DFT results

a-HfO2 functionalized with OH at 6.7 groups/nm², C atom (bonded to 2 F, and to O and Hf of the surface) of intact adsorbed CF2, coverage 0.84 per nm² / PBEsol ΔSCF on r2SCAN+rVV10 geometries (remark: its lab check passed, but had no case like this; one small patch, and a learned potential made the glass; partly dissociated, with a bond stretched by over 18%; at best metastable, as a reacted form is lower; a bond of the surface opens) / C 1s BE (vs. E_vac of the adsorbate-free surface, one-point calibration to experiment) 292.95 eV